(0 1 0) GeO2 surface (Pna2_1), d_slab = 14.3 Å; HSE06; γ_surf: 1.56 J/m^2
MgTi (P4/nmm), (101) surface, 16.4 Å film; r2SCAN+rVV10; γ_surf: 1.61 J/m^2